## TiN, (001)-plane biaxial strain: +2.25%
optB88-vdW results
lowest ω_opt(Γ) (< 0 if imaginary): 442.6 cm-1

## VN (space group P63/mmc), -3% biaxial strain in the (0001) plane
PET-OMat-S (machine-learned potential) results
lowest ω_opt(Γ) (< 0 if imaginary): 249.4 cm-1

## orthorhombic In3AlP2Sb2 (space group #38)
PET-MAD-S 1.6 (machine-learned potential) results
lowest ω_opt(Γ) (< 0 if imaginary): 40.52 cm-1

## tetragonal InS (space group #140)
PBEsol results
lowest ω_opt(Γ) (< 0 if imaginary): -44.34 cm-1

## orthorhombic Pb2ScNbO6 (space group #38)
MACE-MPA-0 (machine-learned potential) results
lowest ω_opt(Γ) (< 0 if imaginary): 42.48 cm-1

## HfZr3Cr2N6 (space group P-3m1)
MACE-MPA-0 (machine-learned potential) results
lowest ω_opt(Γ) (< 0 if imaginary): 51.57 cm-1

## trigonal Ga2PAs (space group #156)
PBE results
lowest ω_opt(Γ) (< 0 if imaginary): 53.75 cm-1

## rhombohedral ZrTi4N5 (space group #166)
GFN1-xTB (tight binding) results
lowest ω_opt(Γ) (< 0 if imaginary): 98.08 cm-1

## cubic MgAg2In (space group #225)
PBE results
lowest ω_opt(Γ) (< 0 if imaginary): 79.46 cm-1

## In2GeSiO7 (space group Cm)
r2SCAN results
lowest ω_opt(Γ) (< 0 if imaginary): 103.8 cm-1

## monoclinic Sn4S2SeTe (space group #6)
optB88-vdW results
lowest ω_opt(Γ) (< 0 if imaginary): 25.87 cm-1

## orthorhombic InAl5P2As4 (space group #25)
GFN1-xTB (tight binding) results
lowest ω_opt(Γ) (< 0 if imaginary): 28.53 cm-1

## orthorhombic PbSrHfSnO6 (space group #47)
MACE-MPA-0 (machine-learned potential) results
lowest ω_opt(Γ) (< 0 if imaginary): -140.9 cm-1

## orthorhombic Ta2IrAl (space group #47)
PET-OMat-S (machine-learned potential) results
lowest ω_opt(Γ) (< 0 if imaginary): 73.65 cm-1

## tetragonal Ba2ZnN2 (space group #139), under biaxial strain of -3% in the (100) plane, other dimensions fixed
PBEsol results
lowest ω_opt(Γ) (< 0 if imaginary): 49.04 cm-1

## Au2BiS3 (space group P21/c)
PET-OMat-S (machine-learned potential) results
lowest ω_opt(Γ) (< 0 if imaginary): 20.62 cm-1

## rhombohedral SnGeSi2O8 (space group #160)
MACE-MPA-0 (machine-learned potential) results
lowest ω_opt(Γ) (< 0 if imaginary): -186.6 cm-1

## monoclinic Sn2Ge3SiN8 (space group #8)
PET-OMAD-S (machine-learned potential) results
lowest ω_opt(Γ) (< 0 if imaginary): 128.2 cm-1

## tetragonal YAgOS (space group #119), at 6 GPa
PBE results
lowest ω_opt(Γ) (< 0 if imaginary): -236.2 cm-1

## monoclinic TiNbCN (space group #8)
PET-MAD-S 1.6 (machine-learned potential) results
lowest ω_opt(Γ) (< 0 if imaginary): 133.4 cm-1

## trigonal GaBP2 (space group #156), under biaxial strain of +1.6% in the (0001) plane, other dimensions fixed
PBEsol results
lowest ω_opt(Γ) (< 0 if imaginary): 117.1 cm-1

## tetragonal Ir2Cu (space group #123)
PET-OMat-S (machine-learned potential) results
lowest ω_opt(Γ) (< 0 if imaginary): -75.58 cm-1

## rhombohedral Al2O3 (space group #148), +2% strain along [0001], no Poisson relaxation
PBE+D3(BJ) results
lowest ω_opt(Γ) (< 0 if imaginary): 264.4 cm-1
mean clamped-ion dielectric constant: 3.151
n_avg (long-wavelength limit, mean over directions): 1.775
n_e − n_o: -0.034
experiment: unstrained Al2O3 (R-3c): electronic permittivity 3.1 (single crystal, 300 K); unstrained Al2O3 (phase not stated): refractive index 1.755 (at 1030 nm); unstrained Al2O3 (sapphire, R-3c): size of the birefringence 0.008 (single crystal, at 1053 nm)

## rhombohedral MgSiO3 (space group #155)
MACE-MPA-0 (machine-learned potential) results
lowest ω_opt(Γ) (< 0 if imaginary): 203.9 cm-1

## CdHgPCl (space group Pmm2), -2.4% biaxial strain in the (010) plane
PBE results
lowest ω_opt(Γ) (< 0 if imaginary): 51.05 cm-1

## tetragonal Ba2NbZrO6 (space group #123)
PBEsol results
lowest ω_opt(Γ) (< 0 if imaginary): 82.46 cm-1

## orthorhombic GeZr2O6 (space group #21), lattice fixed to that of GeTi2O6
PBE results
lowest ω_opt(Γ) (< 0 if imaginary): -171.9 cm-1
mean clamped-ion dielectric constant: 2.865
n_avg (long-wavelength limit, mean over directions): 1.693

## tetragonal HfTiO4 (space group #119), at 5 GPa
SevenNet-0 (machine-learned potential) results
lowest ω_opt(Γ) (< 0 if imaginary): -102.9 cm-1

## trigonal InGaSb2 (space group #156)
PBEsol results
lowest ω_opt(Γ) (< 0 if imaginary): 31.02 cm-1

## Al3As2Sb (space group P3m1)
PBEsol results
lowest ω_opt(Γ) (< 0 if imaginary): 50.51 cm-1

## beta-NiAl, (111)-plane biaxial strain: +0.8%
PBEsol results
lowest ω_opt(Γ) (< 0 if imaginary): 290.4 cm-1

## hexagonal CdZn2Te3 (space group #186)
MACE-MPA-0 (machine-learned potential) results
lowest ω_opt(Γ) (< 0 if imaginary): 20.18 cm-1